First-principles data

PET-OMat-S (machine-learned potential) gives BaSrSi4 in P6/mmm an elastic stiffness constant C44 of 37.32 GPa and a Poisson's ratio (Hill) of 0.375. r2SCAN meta-GGA predicts that NbMoW2Ru4Co8 in I4mm, tetragonal (at 2.5 gigapascals) has a volume change of -0.837 %.